At the HISS level, the (110) face of potassium hexafluoronickelate(IV) (Fm-3m, No. 225) (8.6 Å film) shows a theoretical band gap of 5.28 eV. According to PBEsol+SOC, USbS (P4/nmm) has a D(E) averaged from about 0.4 eV below to about 0.4 eV above E_F of 1.679 states/eV per atom, a largest on-site spin moment of 1.754 μ_B and a magnitude of the largest atomic orbital magnetic moment of 1.832 μ_B. According to MS0, a neutral N-site vacancy (site 6 of 6) in HfZr4TiN6 (P3m1, No. 156) (36-atom cell, from the pure elements) (remark: doubtful: it includes the strain energy of another functional's geometry) has a defect formation enthalpy ΔH_f of 3.29 eV. At the MS-PBEl level, Sn substituting for P (site 1 of 4) in Ga2PAs (Pm) (1 in 8) (remark: doubtful) shows a net magnetic moment of the simulation cell (spin only) of 0.333 μ_B and a largest on-site spin moment of 0.080 μ_B. According to SCAN, Fr2AsOF5 (I4mm, No. 107) has an electron effective mass of 0.64 m_0. According to HSE06, the (10-11) surface of KSnF3 (R-3) (5.3 Å film) has an ionisation energy of 6.01 eV. According to HSE06, CrAl4(110) surface (I4/m, No. 87) (9.1 Å film) has a magnetic moment per atom of 0.68 μB per atom. According to GAM, Ag substituting for Cu (site 1 of 2) in Au5Cu3 (P4/mmm) (16.7% Ag) has a D(E) averaged from about 0.4 eV below to about 0.4 eV above E_F of 0.278 states/eV per atom. According to HSE12, Fe3Ga2(10-11) surface (R-3m, No. 166) (10.1 Å film) has a theoretical band gap of 0.00 eV. At the PBEsol level, Co3PtNi2 (I4_1/amd, No. 141) shows an elastic tensor component C13 of 196.5 GPa, an elastic tensor component C33 of 342.2 GPa, an elastic tensor component C44 of 162.9 GPa, a largest on-site spin moment of 1.761 μ_B, a polycrystalline Poisson's ratio ν (Hill average) of 0.292 and a longitudinal acoustic velocity (polycrystalline average) of 5.738 km/s. At the PBEsol level, Na5H4F (C2/m, No. 12) shows a heat of formation of -0.71 eV per atom. According to optB88-vdW, Cd substituting for Ga (4-fold site) in Sr2ZnGa3Al4 (P-4m2) (1 in 12) (remark: doubtful: it includes the strain energy of another functional's geometry) has a ΔE_sub of 0.46 eV.